ordered Hf0.5Zr0.5O2 (space group Pc), Y_Zr-C_O complex, ordered phase of the alloy, minimum-energy defect configuration at each q by hybrid DFT (HSE06) (remark: not checked against measurements) -> change in formation energy at a hydrostatic volume change of -1.5% (charge -1, Fermi level at the valence band top) 210 meV, change in formation energy at a hydrostatic volume change of +1.5% (charge -1, Fermi level at the valence band top) -195 meV, change in formation energy at -2% biaxial strain in the (001) plane (charge -1, Fermi level at the valence band top) 163 meV, change in formation energy at +2% biaxial strain in the (001) plane (charge -1, Fermi level at the valence band top) -126 meV, change in formation energy at -1% strain under uniaxial stress along [100] (charge -1, Fermi level at the valence band top) 59 meV, change in formation energy at +1% strain under uniaxial stress along [100] (charge -1, Fermi level at the valence band top) -53 meV